Calculated properties

When a Ga atom (bonded to 4 O at 1.83 to 1.91 Å) (the higher in coupling of 2 such) in amorphous indium gallium zinc oxide with an atomic ratio of In:Ga:Zn = 1:1:2 (non-defective cell, melt-quench realization 8) is calculated with HSE06 on r2SCAN geometries (remark: such values missed their lab check; a learned potential made the glass), the nuclear quadrupole coupling constant C_Q of ⁷¹Ga is -8.0 MHz. When a Ga atom (bonded to 4 O; 3.51 Å from the defect) at interstitial H (charge +1; as a hydroxyl; nearest metals Ga at 2.3 Å, In at 2.7 Å, Ga at 3.1 Å, In at 3.3 Å and Ga at 3.3 Å) in a-InGaO (In:Ga = 1:2) is calculated with DFT (r2SCAN) (remark: such values missed their lab check; a learned potential made the glass), the nuclear quadrupole coupling constant C_Q of ⁷¹Ga is -11.3 MHz and the quadrupolar asymmetry parameter ηQ is 0.29. When a Ga atom (bonded to 4 O; 3.81 Å from the defect) at an O vacancy holding one H (charge -1; as H on metal; the missing O was bonded to 2 Ga and 1 Zn; nearest metals Ga at 1.2 Å, Ga at 1.8 Å, Zn at 2.1 Å, Ga at 3.4 Å and Ga at 3.7 Å) in a-GaZnO (Ga:Zn = 1:1) is calculated with DFT (r2SCAN) (remark: such values missed their lab check; a learned potential made the glass; metals trap two of the electrons), the nuclear quadrupole coupling constant C_Q of ⁷¹Ga is 14.7 MHz and the quadrupolar asymmetry parameter ηQ is 0.19. When a Ga atom (bonded to 4 O; 3.07 Å from the defect) at an O vacancy holding two H (charge +2; as one H on metal and a hydroxyl; the missing O was bonded to 2 In and 2 Zn; nearest metals In at 1.9 Å, Zn at 2.1 Å, Zn at 2.2 Å, Ga at 3.1 Å and In at 3.2 Å) in amorphous In-Ga-Zn oxide (In:Ga:Zn = 1:1:4) is calculated with HSE06 on r2SCAN geometries (remark: such values missed their lab check; a learned potential made the glass), the nuclear quadrupole coupling constant C_Q of ⁷¹Ga is 14.4 MHz. We ran HSE06 on r2SCAN geometries on a Ga atom (bonded to 5 O at 1.86 to 2.06 Å) in a-InGaO (In:Ga = 1:5) (non-defective cell, melt-quench realization 6) (remark: such values missed their lab check; a learned potential made the glass) and found that its nuclear quadrupole coupling constant C_Q of ⁷¹Ga is 10.8 MHz. We ran DFT (r2SCAN) on a Ga atom (bonded to 5 O at 1.83 to 1.99 Å) in amorphous indium gallium zinc oxide with an atomic ratio of In:Ga:Zn = 2:3:1 (non-defective cell, melt-quench realization 5) (remark: such values missed their lab check; a learned potential made the glass) and found that its nuclear quadrupole coupling constant C_Q of ⁷¹Ga is 23.4 MHz and its quadrupolar asymmetry parameter ηQ is 0.32. When a Ga atom (bonded to 4 O; to 5 O without the defect; 2.29 Å from the defect) at an O vacancy holding one H (charge +1; as H on metal; the missing O was bonded to 3 Ga; nearest metals Ga at 1.7 Å, Ga at 1.9 Å, Ga at 2.3 Å, Ga at 3.0 Å and Ga at 3.7 Å) in amorphous Ga2O3 is calculated with DFT (r2SCAN) (remark: such values missed their lab check; a learned potential made the glass), the nuclear quadrupole coupling constant C_Q of ⁷¹Ga is 11.6 MHz and the quadrupolar asymmetry parameter ηQ is 0.65. When a Ga atom (bonded to 4 O; 2.75 Å from the defect) at interstitial H (charge -1; as H on metal; nearest metals Zn at 1.6 Å, Ga at 1.8 Å, Ga at 2.4 Å, Ga at 2.8 Å and Ga at 2.9 Å) in amorphous indium gallium zinc oxide with an atomic ratio of In:Ga:Zn = 1:4:1 is calculated with LAK on r2SCAN geometries (remark: such values missed their lab check; a learned potential made the glass; usually not the lowest form at this charge; includes a lasting rearrangement of the glass), the nuclear quadrupole coupling constant C_Q of ⁷¹Ga is 22.9 MHz. We ran LAK on r2SCAN geometries on a Ga atom (bonded to 5 O; 3.29 Å from the defect) at an O vacancy with one H 3.3 Å away (charge -1; as H on metal; the missing O was bonded to 3 In and 1 Zn; the metals nearest to the vacant site are In at 1.7 Å, In at 2.1 Å, In at 2.5 Å, In at 2.7 Å and Zn at 3.7 Å) in amorphous indium gallium zinc oxide with an atomic ratio of In:Ga:Zn = 3:1:2 (remark: such values missed their lab check; a learned potential made the glass; it may ionize in a larger cell; metals trap two of the electrons, and in HSE06 such forms are almost never as stable as charge +1) and found that its nuclear quadrupole coupling constant C_Q of ⁷¹Ga is 10.8 MHz. When a Ga atom (bonded to 4 O; 3.22 Å from the defect) at an O vacancy with one H 2.7 Å away (charge -1; as H on metal; the missing O was bonded to 2 In and 1 Zn; the metals nearest to the vacant site are Zn at 1.7 Å, In at 1.7 Å, In at 2.3 Å, Zn at 3.2 Å and In at 3.3 Å) in amorphous InGaZnO4 of low density (5.53 g/cm³) is calculated with HSE06 on r2SCAN geometries (remark: such values missed their lab check; a learned potential made the glass; metals trap two of the electrons, and in HSE06 such forms are almost never as stable as charge +1; the sign means little, as η is near 1), the nuclear quadrupole coupling constant C_Q of ⁷¹Ga is 16.7 MHz. When a Ga atom (bonded to 4 O at 1.88 to 1.90 Å) in amorphous indium gallium zinc oxide with an atomic ratio of In:Ga:Zn = 3:2:1 (non-defective cell, melt-quench realization 5) is calculated with HSE06 on r2SCAN geometries (remark: such values missed their lab check; a learned potential made the glass), the nuclear quadrupole coupling constant C_Q of ⁷¹Ga is 12.9 MHz. We ran DFT (r2SCAN) on a Ga atom (bonded to 4 O; 2.79 Å from the defect) at interstitial H (charge -1; as a hydroxyl; nearest metals Ga at 2.5 Å, Ga at 2.8 Å, Ga at 2.8 Å, Ga at 2.8 Å and Zn at 3.2 Å) in amorphous Ga-Zn oxide (Ga:Zn = 5:1) (remark: such values missed their lab check; a learned potential made the glass; metals trap two of the electrons) and found that its nuclear quadrupole coupling constant C_Q of ⁷¹Ga is 12.8 MHz and its quadrupolar asymmetry parameter ηQ is 0.77. We ran DFT (r2SCAN) on a Ga atom (bonded to 5 O; 2.49 Å from the defect) at an O vacancy holding one H (charge -1; as H on metal; the missing O was bonded to 3 In and 1 Ga; nearest metals In at 2.1 Å, In at 2.2 Å, Ga at 2.5 Å, In at 2.7 Å and In at 3.6 Å) in a-InGaO (In:Ga = 3:1) (remark: such values missed their lab check; a learned potential made the glass; it may ionize in a larger cell; metals trap two of the electrons, and in HSE06 such forms are almost never as stable as charge +1) and found that its nuclear quadrupole coupling constant C_Q of ⁷¹Ga is 36.9 MHz and its quadrupolar asymmetry parameter ηQ is 0.02. We ran LAK on r2SCAN geometries on a Ga atom (bonded to 5 O; 3.31 Å from the defect) at an O vacancy holding two H (charge 0; as two H on metals; the missing O was bonded to 1 Ga and 3 Zn; nearest metals Zn at 1.7 Å, Zn at 2.0 Å, Ga at 2.3 Å, Zn at 2.9 Å and Ga at 3.2 Å) in amorphous indium gallium zinc oxide with an atomic ratio of In:Ga:Zn = 1:3:2 (remark: such values missed their lab check; a learned potential made the glass) and found that its nuclear quadrupole coupling constant C_Q of ⁷¹Ga is -6.8 MHz. We ran HSE06 on r2SCAN geometries on a Ga atom (bonded to 4 O; 3.79 Å from the defect) at interstitial H (charge -1; as a hydroxyl; nearest metals Zn at 2.3 Å, Zn at 2.4 Å, Ga at 2.6 Å, Zn at 2.6 Å and In at 3.0 Å) in amorphous indium gallium zinc oxide with an atomic ratio of In:Ga:Zn = 1:3:6 (remark: such values missed their lab check; a learned potential made the glass; metals trap two of the electrons, and in HSE06 such forms are almost never as stable as charge +1; includes a lasting rearrangement of the glass) and found that its nuclear quadrupole coupling constant C_Q of ⁷¹Ga is 20.2 MHz. We ran LAK on r2SCAN geometries on a Ga atom (bonded to 4 O; 3.53 Å from the defect) at interstitial H (charge -1; as H on metal; nearest metals Zn at 1.7 Å, Ga at 1.7 Å, Zn at 2.7 Å, Zn at 3.0 Å and Zn at 3.1 Å) in amorphous Ga-Zn oxide (Ga:Zn = 1:2) (remark: such values missed their lab check; a learned potential made the glass; usually not the lowest form at this charge) and found that its nuclear quadrupole coupling constant C_Q of ⁷¹Ga is 4.8 MHz.